Simulation summary

Formula	Space group	Functional	Result
PaU$_{2}$Sb$_{2}$N$_{3}$	P4/nmm	r2SCAN	ΔH$_{f}$ -1.4 eV/atom
Pt$_{5}$CuBe	P4/mmm	r2SCAN	density 17.57 g/cm3; atomisation energy per atom 5.38 eV/atom; DOS at E$_{F}$ 0.78 per eV per atom